Calculated properties

When the Hf_{Al}–Hf_{Al} complex in corundum (Al2O3) (charge 0, spin 1, about Ci symmetry, nucleus: Hf with 6 O at 2.05 to 2.17 Å, part of the defect and with the most spin, mean of 2 alike) is calculated with HSE06 (remark: the ground state is unsure), the net spin on the atom (in its Voronoi cell) is 0.690 electrons, the net s spin on the atom (in its PAW sphere) is 0.006 electrons, the net p spin on the atom (in its PAW sphere) is 0.011 electrons and the net d spin on the atom (in its PAW sphere) is 0.629 electrons.
When N at a vacancy of Ni near Ni on Al's site in Ni2Al3 in P-3m1 (replacing a single Al atom at Wyckoff position 2d) is calculated with LAK + defect scattering theory (remark: not checked against measurements; another form has nearly the same energy), the residual resistivity in the dilute limit (averaged over directions) is 41.0 μΩ cm per at.%.
When gaseous InMe2(iPr-amd) (name: (N,N'-diisopropylacetamidinato)dimethylindium) is calculated with ωB97M-V//ωB97X-D3(BJ) (remark: the ion is at best metastable), the In 5p share of the extra electron's orbital in the rearranged anion is 47 %, the In 5s share of the extra electron's orbital in the rearranged anion is 22 %, the C 2p share of the extra electron's orbital in the rearranged anion is 13 %, the H 1s share of the extra electron's orbital in the rearranged anion is 5 %, the C 2s share of the extra electron's orbital in the rearranged anion is 4 % and the share of the extra electron's orbital in the rearranged anion that lies outside the free atoms' occupied shells is 7 %.
When an In atom (bonded to 5 O; 3.62 Å from the defect) at an O vacancy with one H 2.3 Å away (charge -1; as H on metal; the missing O was bonded to 1 In and 2 Zn; the metals nearest to the vacant site are Zn at 1.5 Å, Zn at 1.6 Å, In at 1.8 Å, In at 3.0 Å and In at 3.7 Å) in a-In-Zn-O (cation ratio In:Zn = 5:1) is calculated with r2SCAN (remark: not checked against measurements; a learned potential made the glass; it may ionize in a larger cell; metals trap two of the electrons, and in HSE06 such forms are almost never as stable as charge +1; without the cell's charged background, about 0.2 eV higher per unit of positive charge; with the core hole its sign may differ), the initial-state In 1s binding-energy shift (relative to its element's mean in the defect-free film) is 0.02 eV and the initial-state In 1s binding-energy shift (relative to the same atom without the defect) is 0.08 eV.
When an O atom (bonded to 2 In and 1 Zn; 3.33 Å from the defect) at an O vacancy (charge +2; the missing O was bonded to 4 Zn; nearest metals Zn at 2.5 Å, Zn at 2.6 Å, Zn at 2.6 Å, Zn at 2.9 Å and Zn at 3.0 Å) in amorphous indium gallium zinc oxide with an atomic ratio of In:Ga:Zn = 5:1:6 is calculated with HSE06 on r²SCAN geometries (remark: such values missed their lab check; a learned potential made the glass), the quadrupole coupling C_Q of ¹⁷O is 5.12 MHz.
When transfer of the cyclo-CCHCHCHCH ligand from the Ru adatom of Ru(cyclo-CCHCHCHCH)* to the Ru(10-15) surface is calculated with harmonic transition-state theory on rev-vdW-DF2 (remark: this method missed its lab check on barriers; an adsorbate's ring lies on the surface, and has nearly left its metal), the log10 of the forward rate constant in s⁻¹ (200 °C) is 3.1, the log10 of the forward rate constant in s⁻¹ (300 °C) is 4.8 and the log10 of the forward rate constant in s⁻¹ (400 °C) is 6.0.
When gaseous NbO(NH2)3 (name: triamidooxoniobium) is calculated with G0W0@ωB97X-D3(BJ)//ωB97X-D3(BJ) (remark: not checked against measurements; a structure keeps a stray imaginary mode), the binding energy of occupied level 7 (counted from the highest, with levels of like energy grouped) is 25.8 eV and the binding energy of occupied level 8 (counted from the highest, with levels of like energy grouped) is 26.2 eV.
When the metathesis reaction RuHF4 + AlH3 → RuH2F3 + AlH2F in the gas phase is calculated with ωB97X-D3(BJ) (remark: a species has a lower, rearranged form; a species is a high-lying doublet, not what would really form), the Ru-H distance (new bond in the first product) is 1.53 Å, the Ru-H Mayer bond order (new bond in the first product) is 0.94 and the Hirshfeld charge on the Ru in the first product is 0.71 e.
We ran PBE0-D3(BJ) on r²SCAN+rVV10 geometries on one Kr atom in amorphous MgSiO3 (at one cell's lowest site, centred 2.61 Å from the nearest atom of the undisturbed glass, closest contact Kr to Mg 2.64 Å) (remark: not checked against measurements; a learned potential made the glass; bonds of the glass change) and found that its solution energy (from the free gas, negative if bound) is 0.61 eV.
We ran HISS on In substituting for Si, plus added H, near the SiO2/Si(001) interface in structural model 3 (depth in Si = 3.4 Å, relative to interface 1) (remark: one site in one model; not checked against measurements) and found that its passivation reaction energy (negative if exothermic) exchanging atoms with H2 molecules (Fermi level at mid-gap of Si) is 0.10 eV.
We ran r²SCAN+rVV10 on GaN (wurtzite), Mg content 8.33% and Zr content 8.33% of cation sites ((0001) film, 0% biaxial strain, Ga40Mg4Zr4N48 SQS cell, homogeneous polarization switching via the h-BN-like structure) and found that its volume per cation site (at the transition state) is 22.50 Å³, its c/a ratio (at the transition state) is 1.539 and its computed band gap (at the transition state) is 2.07 eV.
When the reaction Rh(hfac)(CO)2* → Rh(CO)2* + hfac* on Rh(111) precovered with 2.5 CH3 per nm² (1.57 nm² cell, hfac: hexafluoroacetylacetonate) is calculated with harmonic transition-state theory on r²SCAN+rVV10//rev-vdW-DF2 (remark: the same calculation in rev-vdW-DF2 missed its lab check on clean surfaces' barriers; the barrier may be too high, as the path starts above the reactants' lowest state; the search may have missed a lower arrangement of the layer; the slab's lower magnetic state isn't used; may be too fast, as any rise to the separated fragments isn't counted), the log10 of the forward rate constant in s⁻¹ (200 °C) is 2.0, the log10 of the forward rate constant in s⁻¹ (300 °C) is 4.1, the log10 of the forward rate constant in s⁻¹ (400 °C) is 5.5 and the log10 of the reaction probability per collision from the gas (300 °C, if the layer doesn't block it) is 0.0.
When CuI* → Cu* + I* on θ-CuAl2(001) (Al-terminated) with 6.8 CH3/nm² preadsorbed (periodic surface cell of 1.46 square nanometres) is calculated with RPBE//rev-vdW-DF2 (remark: the surface itself rearranges; the layer rearranges into a higher form than its reference, and a lower one may exist; no saddle, as the path falls straight to the products), the energy of the proposed path's top above the adsorbed reactant is 0.39 eV and the energy of the proposed path's top relative to the gas-phase reactant is -1.43 eV.
We ran rev-vdW-DF2//r²SCAN+rVV10 on the reaction Sb(CH3)3(g) → Sb(CH3)2* + CH3* (dissociative adsorption; Sb(CH3)2 goes to the As atom and CH3 to the Ga atom) at two bonded surface atoms (bare Ga and bare As) on clean (110)-oriented GaAs surface (1.35 nm² simulation cell) (remark: not checked against measurements) and found that its adsorption energy before reaction (negative if bound) is -0.91 eV and its reaction energy (from the separated reactants to the product) is -1.14 eV.
When the band of the C-C stretch of CH3 bonded to C (the lower in wavenumber of 2 such; one mode per cell) at the reacting site after the step O-H* + Ru(EtCp)(dmpd) → O-Ru(dmpd)* + EtCpH (dmpd = 2,4-dimethylpentadienyl) on α-cristobalite SiO2(101) with a single-silanol density of 4.9 nm⁻² (slab model with a cell area of 1.6 nm²) is calculated with PBEsol (remark: the product may have lower forms), the mean length of the stretching bonds is 1.500 Å.
When B migration toward the Si-terminated (10-12) face of NbSi2 from below (1.0 × 10¹⁴ B atoms/cm², migration from the most favorable site 2.15–4.3 Å deep to the most favorable one no deeper than 2.15 Å) is calculated with r²SCAN+rVV10 on rescaled rev-vdW-DF2 geometries (remark: not checked against measurements; the saddle leads to a state with a displaced host atom), the overall barrier (without zero-point energy) is 1.41 eV.
When an O atom (bonded to 2 Ga and 1 Zn; 2.81 Å from the defect) at an O vacancy with one H 3.9 Å away (charge -1; as H on metal; the missing O was bonded to 2 Ga and 1 Zn; the metals nearest to the vacant site are Zn at 1.2 Å, Ga at 1.8 Å, Ga at 2.2 Å, Zn at 3.1 Å and Zn at 3.6 Å) in amorphous In-Ga-Zn oxide (In:Ga:Zn = 1:3:2) is calculated with r2SCAN (remark: not checked against measurements; a learned potential made the glass; metals trap two of the electrons, and in HSE06 such forms are almost never as stable as charge +1; includes a lasting rearrangement of the glass; without the cell's charged background, about 0.2 eV higher per unit of positive charge; with the core hole its sign may differ), the initial-state O 1s binding-energy shift (relative to its element's mean in the defect-free film) is -0.35 eV and the initial-state O 1s binding-energy shift (relative to the same atom without the defect) is 0.20 eV.
When one impact of a neutral 15 eV Ar atom on O/W(110) with 14.2 O per nm² added to the bare surface (incident along the normal, on a line that passes 1.43 Å from O 1.2 Å above the top and 1.75 Å from O 1.2 Å above the top, slab at 0 K) is calculated with r²SCAN molecular dynamics (remark: one trajectory, not a mean), the greatest depth of the Ar (below the host's highest atom, negative above it) is -1.62 Å, the closest approach of the projectile to any O atom is 1.96 Å, the closest approach of the projectile to any W atom is 1.99 Å, the greatest recoil energy of any of the slab's W atoms is 0.85 eV and the greatest recoil energy of any of the slab's O atoms is 1.41 eV.
We ran r²SCAN+rVV10 on a C atom (bonded to 3 H and Ga; C-Ga 2.00 Å; one of 2 alike) of intact adsorbed GaMe3 on hydroxyl-covered monoclinic ZrO2(-111) with a bridging OH density of 4.5 × 10¹⁴ cm⁻² (adsorbed at a surface density of 0.75 × 10¹⁴ per cm²) (remark: a bond of the surface opens) and found that its shortest bond length C-H is 1.09 Å, its longest bond length C-H is 1.10 Å and its height above the adsorbate-free surface's top heavy atom is 1.4 Å.
We ran RPBE on r²SCAN geometries on amorphous Ni60Nb40 with one added Mg atom (atom relaxed after insertion at the largest voids, unweighted mean over sites) (remark: the same calculation in r2SCAN missed its lab check; a learned potential made the glass; other atoms move most in some hops; single hops understate the barrier to diffusion) and found that its barrier of the easiest single hop is 1.52 eV.
We ran PBEsol on r²SCAN geometries on amorphous W64B20N16 with one added Ti atom (atom relaxed after insertion at the largest voids, unweighted mean over sites) (remark: the same calculation in r2SCAN missed its lab check; a learned potential made the glass; the glass settled further at some sites; some hops don't start from their lowest state; single hops understate the barrier to diffusion) and found that its barrier of the easiest single hop is 2.35 eV and its solution energy at the easiest hop's saddle (against bulk Ti) is 1.22 eV.
We ran DD-PBE0 on HSE06 geometries on In on Ge's site next to a vacancy of Ge in diamond-cubic Ge in Fd-3m (at the measured lattice, charge -2, spin 1/2, about C2h symmetry, nucleus: Ge with 4 Ge at 2.45 to 2.48 Å, 4.16 Å from the atom with the most spin, mean of 4 alike) (remark: probably depends on the cell's size; sensitive to the k-mesh) and found that its net spin on the atom (in its Voronoi cell) is 0.010 electrons.
When an O atom (bonded to 2 In and 1 Ga; 3.00 Å from the defect) at an O vacancy (charge +2; the missing O was bonded to 4 In; nearest metals In at 2.3 Å, In at 2.5 Å, In at 2.6 Å, In at 2.9 Å and In at 3.2 Å) in amorphous indium gallium zinc oxide with an atomic ratio of In:Ga:Zn = 3:2:1 is calculated with HSE06 on r²SCAN geometries (remark: such values missed their lab check; a learned potential made the glass), the quadrupole coupling C_Q of ¹⁷O is 4.61 MHz.
When outward diffusion of C at the N-terminated ε-TaN(10-11) surface (1.2 C atoms/nm², from its most stable site up to 2.15 Å deep to that on the surface) is calculated with rev-vdW-DF2 (remark: not checked against measurements; a host atom moved far off its site; metastable, as a structure with a displaced host atom lies lower), the overall barrier (without zero-point energy) is 1.15 eV.
When the B_{Al}–S_{N} complex in AlN (charge 0, spin 1/2, about Cs symmetry, nucleus: B with 3 N at 1.60 to 1.61 Å, part of the defect and with the most spin) is calculated with r²SCAN on HSE06 geometries (remark: this charge is never the stable one; in a test radical the isotropic part was over 25% off the all-electron value), the isotropic ¹¹B hyperfine coupling a is 124 MHz and the axial ¹¹B hyperfine coupling b (A∥ = a + 2b) is 34.4 MHz.
We ran r²SCAN on HSE06 geometries on the Sb_{Si}–Te_{Si} complex in Si (charge 0, spin 1/2, about C3v symmetry, nucleus: Sb with 3 Si at 2.54 Å and 1 Te at 3.25 Å, part of the defect, 4.05 Å from the atom with the most spin) (remark: the cell is far too small for this state; rough, as it's sensitive to the k-mesh; the isotropic part lacks core polarization; in a test radical the isotropic part was over 25% off the all-electron value) and found that its isotropic ¹²¹Sb hyperfine coupling a is -7.89 MHz and its axial ¹²¹Sb hyperfine coupling b (A∥ = a + 2b) is 2.00 MHz.
We ran HSE06 on r²SCAN+rVV10 geometries on polar Pca2₁ HfO2 containing Tb on 18.8% of cation sites together with compensating O-site vacancies on 4.69% of O sites (fully relaxed, one Hf26Tb6O61 SQS, uniform switching through the tetragonal P4_2/nmc structure) (remark: not checked against measurements; the polar phase is strongly distorted; the tetragonal structure is distorted; the reversed state isn't stable) and found that its barrier to reach the tetragonal phase is 14.6 meV per formula unit.
We ran DD-r²SCAN on the V_{Si}–F_{i} complex in 4H-SiC in P6_3mc (at the k site of Si, total magnetic moment 1 μ_B for q = -2 and 0 μ_B for q = -3) (remark: such values missed their lab check) and found that its emission width at 0 K (hole capture at charge -3) is 0.36 eV.
When the gas-phase dissociation Mg(OH)(hfac) → Mg(hfac) + OH (hfac: hexafluoroacetylacetonato) is calculated with r²SCAN-D4//ωB97X-D3(BJ) (remark: not checked against measurements), the bond dissociation energy at 0 K is 4.64 eV.
We ran HSE06 on a Ga DB (Sb_2O back-bonded) near Al2O3/GaSb(001) with Ga termination (0.0 Å below interface 1 on the GaSb side, top Al2O3/cation-terminated GaSb(001) interface) (remark: one site in one model; a metastable level; this method failed its lab check on Si and SiC; includes rebonding) and found that its vertical level above valence band of GaSb (charge 0 to -1) is 0.80 eV, its relaxation energy after the vertical transition (charge 0 to -1) is 0.52 eV and its mass-weighted displacement ΔQ between the charge states (0/-1) is 6.0 amu^½ Å.
We ran rev-vdW-DF2 on an adlayer of NH on Ir(100) (1.19 nm² cell) and found that its mean formation energy per adsorbate (0.8 per nm², against NH3(g) and H2(g)) is -0.28 eV, its mean formation energy per adsorbate (3.4 per nm², against NH3(g) and H2(g)) is -0.25 eV, its mean formation energy per adsorbate (5.0 per nm², against NH3(g) and H2(g)) is -0.06 eV, its mean formation energy per adsorbate (6.7 per nm², against NH3(g) and H2(g)) is 0.04 eV, its mean formation energy per adsorbate (8.4 per nm², against NH3(g) and H2(g)) is 0.09 eV and its mean formation energy per adsorbate (10.1 per nm², against NH3(g) and H2(g)) is 0.14 eV.
When the Ba_{Hf}–N_{O} complex in baddeleyite-type HfO2 (ground-state configuration in each charge state) is calculated with HSE06 (remark: not checked against measurements), the lowest principal value of the elastic dipole (positive if it expands the crystal) (charge -1, Fermi level at the valence band top) is 21.7 eV, the middle principal value of the elastic dipole (positive if it expands the crystal) (charge -1, Fermi level at the valence band top) is 23.7 eV and the highest principal value of the elastic dipole (positive if it expands the crystal) (charge -1, Fermi level at the valence band top) is 35.5 eV.